Q: What does DFT (r2SCAN) give for vacancy-mediated migration of Fe in WSi2 (space group I4/mmm, No. 139) (occupying the W lattice site, associated with a missing W atom)?
A: The q_Bader(Fe) at the transition state is 0.01 e, the local magnetic moment on Fe in the transition state is 1.57 Bohr magnetons, the relaxation volume ΔV_rel at the transition state is 4.0 Å³ and the closest Fe-Si contact in the saddle-point configuration is 2.34 Å.

Task: estimate the DFT (r2SCAN) result for Fe hopping between interstitial positions in Mo2N (space group I41/amd, No. 141).
Answer: Bader charge of Fe in the lowest-energy configuration -0.62 e, magnetic moment of the iron atom in the minimum-energy configuration 0 Bohr magnetons, ΔV_rel (ground state) 12.5 Å³ and d_min(Fe-Mo) in the lowest-energy configuration 2.10 Å